[optB88-vdW//rev-vdW-DF2] CH3CH(CH3)OH on CO-precovered Ir(111) (7.8 CO/nm²), simulation cell of 1.03 nm² in the surface plane (remark: the same calculation in rev-vdW-DF2 missed its lab check on clean surfaces; the layer rearranges into a higher form than its reference, and a lower one may exist): adsorption energy (negative if bound) = -0.63 eV, change in adsorption energy from the clean surface (positive if weaker) = 0.29 eV
[HSE06 ΔSCF on r2SCAN+rVV10 geometries] H/Si(110) (1 ML, one H on each top Si), O atom (bonded to Ru; one of 2 alike) of intact adsorbed RuO4, surface concentration Γ = 0.80 nm⁻² (remark: not checked against measurements; at best metastable, as a reacted form is lower; a bond of the surface opens; less sure, as electrons probably drifted into a level that the hole pulls down): core-level O 1s binding-energy shift (relative to O bonded to Ru in gaseous RuO4) = -4.07 eV
[rev-vdW-DF2] CH3 adsorbed on Al-terminated RuAl(100) precovered with 2.5 Me-amd per nm², 1.61 nm² cell, Me-amd: N,N'-dimethylacetamidinate (remark: this method missed its lab check on clean surfaces): adsorption energy (negative if bound) = -2.39 eV
[r2SCAN+rVV10] Ge(100)-(2×1), with one OH and one H on each dimer, and every OH on the same side of the row, after replacing 1.6 OH per nm² by Cl, removal of one surface atom as GeCl2(g), 1.28 nm² cell (remark: not checked against measurements; an upper bound): removal energy (at the easiest site found, with any ligands taken from the surface) = 3.94 eV
[r2SCAN molecular dynamics] initially bare TiN(100), with N replaced by O at 5.6 per nm², recoil ejection of Ti from the surface, out-of-plane outward kick to Ti, recoil energy 7.839 eV, surface bonds 3 Ti-N and 2 Ti-O, 0.27 Å below the highest atom, 0.71 nm² cell, T 0 K, one MD run: gain in potential energy (at 9.51 fs) = 0.93 eV, gain in potential energy (at 20.18 fs) = 2.27 eV, gain in potential energy (at 32.49 fs) = 3.77 eV, gain in potential energy (at 44.83 fs) = 4.85 eV, gain in potential energy (at 61.64 fs) = 5.61 eV, gain in potential energy (at 84.1 fs) = 6.36 eV
[r2SCAN on HSE06 geometries] wurtzite aluminum nitride (P63mc), Zn_Al–O_N center, charge +1, spin 1/2, about Cs symmetry, nucleus: O with 3 Al at 1.88 to 1.91 Å and 1 Zn at 2.15 Å, part of the defect, 3.34 Å from the atom with the most spin (remark: in a test radical the isotropic part was over 25% off the all-electron value): isotropic ¹⁷O hyperfine coupling a = 2.19 MHz, axial ¹⁷O hyperfine coupling b (A∥ = a + 2b) = -0.65 MHz
[r2SCAN with HSE06 band edges] hafnon (hafnium silicate), Ni_Si (remark: less sure for a partly filled d or f shell; a lower state may be missing; an unsure finite-size correction; the host's gap may be too narrow; this method missed its lab check): transition level above valence band (-2/-3) = 6.46 eV, transition level below conduction band (-2/-3) = 0.79 eV
[r2SCAN] F-43m AlP containing 3.8×10²⁰ cm⁻³ of Sn_Al defects (1.56% of Al sites), neutral dopants on a regular lattice, r2SCAN cell of the dopant-free crystal, SOC off (remark: the same calculation in HSE06 missed its lab check): optical effective mass (undoped host with as many electrons in rigid bands) = 0.387 m_e, unscreened plasma energy (undoped host with as many electrons in rigid bands) = 1.16 eV
[r2SCAN+rVV10] clean Ru(0001), band of the symmetric Ru-C stretch of CH2 bonded to C and three Ru (mixed with the skeletal bend at Ru bonded to C and 9 Ru; one mode per cell) at the reacting site before the step ZnEt* → Zn* + Et* (earlier: ZnEt2 dissociates at its bond to Et), lateral cell size 1.0 nm²: mean length of the stretching bonds = 2.204 Å, Cartesian force constant between the bond's two atoms (along the bond) = 3.3 eV/Å², share of the named motion in the band = 58 %
[HSE06] tetragonal strontium titanate (I4/mcm), Re_Ti, charge +2, spin 1/2, about C1 symmetry, nucleus: Sr with 12 O at 2.64 to 2.94 Å, 3.43 Å from the atom with the most spin (remark: some of the distortion may be the host's own): quadrupole coupling eQVzz/h of ⁸⁷Sr = 9.08 MHz, field-gradient asymmetry η = 0.75, net spin on the atom (in its Voronoi cell) = 0.001 electrons, net d spin on the atom (in its PAW sphere) = 0.001 electrons
[HSE06 on r2SCAN geometries] amorphous In-Ga-Zn oxide (In:Ga:Zn = 1:3:6), O atom (bonded to 4 Zn; 2.71 Å from the defect) at an O vacancy holding two H (charge +2; as one H on metal and a hydroxyl; the missing O was bonded to 3 In and 1 Zn; nearest metals In at 2.2 Å, In at 2.4 Å, Zn at 2.5 Å, In at 3.1 Å and In at 3.2 Å) (remark: such values missed their lab check; a learned potential made the glass): quadrupole coupling C_Q of ¹⁷O = 2.38 MHz
[r2SCAN+rVV10 on rev-vdW-DF2 geometries] bare rutile TiO2(110), ordered monolayer of the amine C10H6F17N (R-NH2 → RNH2*, R = 1H,1H,2H,2H-perfluorodecyl), 2.61 molecules per nm², 1 per cell (remark: this kind of calculation missed its lab check; sensitive to the slab's thickness; such changes were mostly too negative): change in work function on coating (the step in the vacuum level, with no band bending) = -0.66 eV
[DD-RSH-CAM] cubic ordered Mg0.25Zn0.75Se (P-43m), Nb_Mg, ordered alloy: emission width at 300 K (electron capture at charge +2) = 0.35 eV
[G0W0@ωB97X-D3(BJ)//ωB97X-D3(BJ)] gaseous Ru(CO)3(CNMe), name: tricarbonyl(methyl isocyanide)ruthenium (remark: not checked against measurements): binding energy of occupied level 1 (counted from the highest, with levels of like energy grouped) = 7.4 eV, binding energy of occupied level 2 (counted from the highest, with levels of like energy grouped) = 8.3 eV, binding energy of occupied level 3 (counted from the highest, with levels of like energy grouped) = 9.2 eV, binding energy of occupied level 4 (counted from the highest, with levels of like energy grouped) = 13.3 eV, binding energy of occupied level 5 (counted from the highest, with levels of like energy grouped) = 13.4 eV, binding energy of occupied level 6 (counted from the highest, with levels of like energy grouped) = 13.9 eV
[HSE06] Zn on Hf's site near the interface of amorphous HfO2 on amorphous InGaZnO4, 1.3 Å into the amorphous HfO2 from interface 2, at a site bonded to 6 O, Fermi level at the VBM of amorphous InGaZnO4, against hcp Zn and hcp Hf (remark: one site in one model; a hybrid's energy for a metal is a doubtful reference; not checked against measurements): formation energy (charge -1) = 11.17 eV, formation energy (charge -2) = 13.03 eV
[r2SCAN+rVV10 + transition-state theory with a kT/h prefactor] near-interface Ge dangling-bond defect backed by one Ge and two Si at SiO2 on relaxed Si0.5Ge0.5(001), 0.5 Å into the Si0.5Ge0.5 from interface 2, total charge 0, reaction: Ge-H + HF → Ge-F + H2 (remark: one path at one site in one model; not checked against measurements): log10 of the zero-point-corrected forward rate per second (at 125 °C) = -3.8, log10 of the zero-point-corrected forward rate per second (at 400 °C) = 3.3
[HSE06] m-zirconia, Hf_Zr–Cl_O center, charge 0, spin 1/2, on the O site with 3 Zr at a mean 2.09 Å, about C1 symmetry, nucleus: Zr with 7 O at 2.06 to 2.29 Å, 5.58 Å from the atom with the most spin (remark: hardly checked against measurements for such a metal; much of the isotropic part may be the PAW potential's error; the isotropic part is numerically unsure by about 3 MHz; the orbital term is left out, and may be large; the isotropic part lacks core polarization): principal ⁹¹Zr hyperfine value (smallest in size) = -4.91 MHz, principal ⁹¹Zr hyperfine value (middle in size) = -5.65 MHz, principal ⁹¹Zr hyperfine value (largest in size) = -5.97 MHz
[PBE0-D3(BJ) on r2SCAN+rVV10 geometries] hydrogenated amorphous silicon carbonitride (SiCN:H) with 21% H (modelled as Si46N32C26H28), reaction Si-H + HBr → Si-Br + H2 of one molecule with one Si-H bond, at one 1.49 Å bond picked as typical, with the attacked Si bonded to 1 H, 1 N and 2 C, and the leaving H to 1 Si (remark: barely checked against measurements; the glass is a bond-switching model; this glass's gap and easiest reactions may be those of defects; probably about 0.2 eV too low, to judge by coupled cluster on molecules): transition-state energy (relative to the free gas and the empty glass) = 1.57 eV, activation barrier (from the molecule's lowest state beside the bond) = 0.48 eV
[r2SCAN ΔSCF] amorphous Ga-Zn oxide (Ga:Zn = 1:2), Zn atom (with a share of the trapped electrons; neighbours O at 2.02, 2.12 and 2.18 Å; nearest metal Ga at 2.40 Å; 1.76 Å from the defect) at an O vacancy holding one H (charge -1; as H on metal; the missing O was bonded to 2 Ga and 1 Zn; nearest metals Zn at 1.8 Å, Ga at 1.9 Å, Ga at 2.1 Å, Zn at 2.7 Å and Ga at 3.4 Å) (remark: not checked against measurements; a learned potential made the glass; metals trap two of the electrons, and in HSE06 such forms are almost never as stable as charge +1; without the cell's charged background, about 0.2 eV higher per unit of positive charge): core-level Zn 2p binding-energy shift (relative to its element's mean in the defect-free film) = 0.27 eV
[r2SCAN-D4//ωB97X-D3(BJ)] gas-phase dissociative electron attachment e⁻ + AlMe2(NC4H8) → AlMe(NC4H8)⁻ + CH3, ligand: pyrrolidino (remark: not checked against measurements): thermochemical threshold energy at 0 K = 2.40 eV
[binary-encounter-Bethe (BEB) theory on G0W0 levels//ωB97X-D3(BJ)] gaseous TaCl4(OH), name: tetrachloro(hydroxo)tantalum (remark: not checked against measurements): total electron-impact ionization cross section at 100 eV = 19.0 Å², total electron-impact ionization cross section at 200 eV = 14.9 Å², total electron-impact ionization cross section at 500 eV = 8.66 Å², total electron-impact ionization cross section at 1000 eV = 5.23 Å²
[ωB97M-V/C-PCM//B3LYP-D4] aqueous-phase Si–H bond breaking induced by F⁻ in the Si(SiH3)3–H cluster representing Si, 1 M etchant, no further explicit water, associative path (remark: this method missed its lab check; with so few waters the separated reactants lie too high, so the etchant seems too reactive): Gibbs energy of the reactant complex relative to the separated reactants (25 °C) = -3.7 kJ/mol, Gibbs energy of the intermediate relative to the separated reactants (adduct, 25 °C) = -27.8 kJ/mol, Gibbs energy of the product complex relative to the separated reactants (25 °C) = 69.2 kJ/mol
[HSE06 on r2SCAN geometries] a-InGaZnO (In:Ga:Zn = 3:1:1), O atom (bonded to 2 In and 1 Ga; 3.65 Å from the defect) at interstitial H (charge -1; as H on metal; nearest metals Zn at 1.6 Å, In at 1.9 Å, In at 3.0 Å, In at 3.4 Å and In at 3.5 Å) (remark: such values missed their lab check; a learned potential made the glass; usually not the lowest form at this charge): quadrupole coupling C_Q of ¹⁷O = 4.24 MHz
[HSE06] cuprite cuprous oxide, Va_O–Zn_Cu center, lowest-energy structure taken separately for each charge (remark: not checked against measurements): transition level above valence band (0/-1) = 1.87 eV, pressure coefficient of the transition level's height above the valence band (0/-1) = 15 meV/GPa, pressure coefficient of the transition level's depth below the conduction band (0/-1) = 9 meV/GPa
[rev-vdW-DF2] saddle-point configuration for an inward F hop at the Si-terminated ZrSi2(021) surface, axes c < a < b, the most weakly bound atom of an adsorbed layer of 9.8 F atoms/nm² (6 per cell), with the others left on the surface, between its most stable site on the surface and that up to 2.58 Å deep (remark: a whole plane shifted sideways, so it may depend on the slab's size; the saddle leads to a state with another adatom moved): vibrational frequency of F in the fixed host (lower of two modes across the path) = 301 cm⁻¹, vibrational frequency of F in the fixed host (higher of two modes across the path) = 454 cm⁻¹
[r2SCAN] Pca2₁ HfO2 with Sc on 3.12% and P on 3.12% of the cation sites, zero stress, single Hf30ScPO64 SQS, homogeneous polarization switching via Pbcm, O ions crossing the cation planes (remark: the same calculation in r2SCAN+rVV10 missed its lab check; real films switch at far lower fields): intrinsic coercive field from the path's steepest slope (forward) = 34.5 MV/cm, intrinsic coercive field from the path's steepest slope (backward) = 37.4 MV/cm
[HISS + transition-state theory with a kT/h prefactor] dangling bond on a Si atom bound to one other Si and two O atoms in the vicinity of the SiO2 interface on (110) Si0.75Ge0.25 pseudomorphic to Si, 1.4 Å into the amorphous SiO2 from interface 1, total charge 0, reaction: Si-F + H2O → Si-OH + HF (remark: one path at one site in one model; an end point may not be fully relaxed; not checked against measurements): log10 of the zero-point-corrected reverse rate per second (at 125 °C) = 0.5, log10 of the zero-point-corrected reverse rate per second (at 400 °C) = 5.8
[HSE06] YAG (YAG), Au_Y: distance from the Au atom to its nearest neighbour, O (charge +2) = 2.06 Å, displacement of the Au atom from the lattice site (charge +2) = 0.13 Å, distance from the Au atom to its nearest neighbour, O (charge +1) = 2.07 Å, displacement of the Au atom from the lattice site (charge +1) = 0.02 Å, distance from the Au atom to its nearest neighbour, O (charge 0) = 2.09 Å, displacement of the Au atom from the lattice site (charge 0) = 0.00 Å
[r2SCAN] a-InGaZnO (In:Ga:Zn = 2:3:1), 12 O atoms (those within 4 Å of the defect) at an O vacancy (charge +2; the missing O was bonded to 2 In and 2 Zn; nearest metals In at 1.8 Å, Zn at 2.0 Å, Zn at 2.3 Å, In at 3.0 Å and Ga at 3.3 Å) (remark: not checked against measurements; a learned potential made the glass; without the cell's charged background, about 0.2 eV higher per unit of positive charge): mean initial-state O 1s binding-energy shift (relative to the same atoms without the defect) = -0.16 eV
[r2SCAN+rVV10] initially bare amorphous Al2O3, after adsorbing 2.7 HBr per nm², 1.11 nm² cell (remark: a rebuilt layer, which a real surface needn't reach; one patch of a glass that a learned potential made): mean Bader charge before the modification (surface Al bonded to 1 Br of the added atoms) = 2.56 e, mean Bader charge after the modification (surface Al bonded to 1 Br of the added atoms) = 2.55 e, mean length of the intact back bonds to O before the modification (surface Al bonded to 1 Br of the added atoms) = 1.737 Å, mean length of the intact back bonds to O after the modification (surface Al bonded to 1 Br of the added atoms) = 1.818 Å
[DD-PBE0 on HSE06 geometries] C (Fd-3m), Be on C's site next to Mg on C's site, charge 0, spin 1, about C3v symmetry, nucleus: Mg with 1 Be at 1.90 Å and 6 C at 2.00 to 2.18 Å, part of the defect, 2.0 Å from the atom with the most spin (remark: the isotropic part lacks core polarization): isotropic ²⁵Mg hyperfine coupling a = 10.9 MHz, axial ²⁵Mg hyperfine coupling b (A∥ = a + 2b) = 1.52 MHz
[r2SCAN+rVV10] cristobalite-like germanium diselenide (I-42d), Sr_Ge: distance from the Sr atom to its nearest neighbour, Se (charge -2) = 2.92 Å, displacement of the Sr atom from the lattice site (charge -2) = 0.08 Å